DFT results

Task: estimate the r2SCAN result for a (112̄0)-oriented surface of Hf-Zr-Ta-Fe compound Hf₂ZrTaFe₈ (#156).
Answer: surface energy 2.67 J/m²

Task: estimate the r2SCAN+rVV10 result for Sr2HgPb (Fm-3m).
Answer: calculated band gap 0.21 eV

Q: What does r2SCAN give for the magnesium zirconium tungsten nitride MgZrWN₄ (#62) (spin polarization neglected)?
A: The density is 6.33 g/cm³ and the cohesive energy is 5.92 eV/atom.

Task: estimate the r2SCAN result for CoGaGe2 (R-3m).
Answer: volume 17.7 Å³ per atom

Q: What does r2SCAN+rVV10 give for the zinc tin oxide ZnSnO (#1)?
A: The volume is 20.0 Å³ per atom.

Q: What does r2SCAN give for NaVTcO5 (C2/c)?
A: The formation energy is -2.18 eV per atom.

Task: estimate the r2SCAN+U result for BaFe2O4 (Cmc21).
Answer: bulk modulus 73 GPa

Task: estimate the r2SCAN+rVV10 result for the iridium vanadium oxide IrV₂O₇ (#5).
Answer: largest atomic moment 0.29 μB, magnetisation 0.05 T, size of the spin polarisation at Fermi level 18 % and lead of parallel spins over the best other order 5 meV per magnetic atom

Q: What does r2SCAN+DMFT at 600 K with a fixed double counting, paramagnetic give for Mn₃Ti₃GeSi₂ (#189) (double counting: fixed, bands: r2scan, kelvin: 600)?
A: The paramagnet's gap by DMFT is 0.0 eV.

Q: What does r2SCAN give for the bismuth manganese oxide Bi₂Mn₄O₉ (#15)?
A: The largest atomic moment is 3.27 μB, the magnetisation is 0.51 T and the lead of parallel spins over the best other order is -46 meV per magnetic atom.

Task: estimate the r2SCAN result for the strontium iron antimonide SrFe₆Sb (#2).
Answer: formation energy -0.23 eV per atom

Q: What does r2SCAN+U give for a (100)-oriented surface of copper nickel chloride Cu₂NiCl₆ (#12)?
A: The surface energy is 0.07 J/m².